Computed values

Cr5CuSe8 (F-43m, cubic) | r²SCAN | root-mean-square displacement of Cu along one axis at 0 K 0.048 Å | root-mean-square displacement of Cr along one axis at 0 K 0.044 Å | root-mean-square displacement of Se along one axis at 0 K 0.042 Å
Ca(H2PO4)2·H2O (P-1, triclinic) | r²SCAN+rVV10 | square root of the a-axis mean-square displacement of Ca at 298 K 0.095 Å | root-mean-square displacement of calcium atoms along b at 298 K 0.097 Å | rms thermal displacement of Ca atoms parallel to c at 298 K 0.100 Å | square root of the a-axis mean-square displacement of H at 298 K 0.176 Å | root-mean-square displacement of hydrogen atoms along b at 298 K 0.176 Å | rms thermal displacement of H atoms parallel to c at 298 K 0.164 Å
Ni3K2F8 (C2/m, monoclinic) | r²SCAN+U | square root of the a-axis mean-square displacement of F at 298 K 0.120 Å | root-mean-square displacement of fluorine atoms along b at 298 K 0.116 Å | rms thermal displacement of F atoms parallel to c at 298 K 0.116 Å
CuBi2KS4 (Cmc2_1, orthorhombic) | r²SCAN | average longitudinal optical (LO) phonon energy 26 meV
Cd3SiO5 (P4/nmm, tetragonal), hole transport | HSE06+SOC | S at carrier concentration 1e+18 cm⁻³ and T = 300 K 663 uV/K | S at carrier concentration 1e+19 cm⁻³ and T = 300 K 466 uV/K | S at carrier concentration 1e+20 cm⁻³ and T = 300 K 279 uV/K | S at carrier concentration 1e+21 cm⁻³ and T = 300 K 129 uV/K
Al2Mg2Se3S2 (P-3m1, trigonal), at 300 K | r²SCAN+rVV10 | median group speed of heat-carrying modes in the direction of poorest heat conduction 1.4 km/s | median phonon scattering time for heat-carrying modes in the direction of poorest heat conduction 61 ps
NaCs2AsO4 (P2_1/m, monoclinic) | HSE | high-frequency relative permittivity 2.68 | RI 1.64 | refractive index anisotropy (Δn) 0.013 | reflectance R (hν < Eg) 0.058 | optical polarizability 13.2 Å³ per formula unit
GaRbH2 (Pnma, orthorhombic) | r²SCAN | specific heat at constant volume at 298 K 0.420 J/g·K
Hg2ZnS3 (Cmc21) | r²SCAN | nearest-neighbour Zn–S distance 2.33 Å | nearest-neighbour Hg–S distance 2.56 Å
BiY3O6 (Cmc2_1, orthorhombic), hole transport | HSE06+SOC | S at carrier concentration 1e+18 cm⁻³ and T = 300 K 534 uV/K | S at carrier concentration 1e+19 cm⁻³ and T = 300 K 338 uV/K | S at carrier concentration 1e+20 cm⁻³ and T = 300 K 158 uV/K | S at carrier concentration 1e+21 cm⁻³ and T = 300 K 48 uV/K
delafossite AgYbO2, at 300 K | r²SCAN | lattice thermal conductivity (κl) along [100] 14 W/m-K | lattice thermal conductivity along the b axis 14 W/m-K | lattice thermal conductivity along the c axis 16 W/m-K
SnO (Pca2_1, orthorhombic) | r²SCAN and r²SCAN+rVV10 (remark: signs depend on the cell's orientation) | linear electrooptic coefficient r23 (ionic term) -1.48 pm/V | linear electrooptic coefficient r33 (ionic term) -0.40 pm/V | linear electrooptic coefficient r13 (ionic term) -0.97 pm/V | linear electrooptic coefficient r42 (ionic term) -0.34 pm/V | linear electrooptic coefficient r51 (ionic term) -0.44 pm/V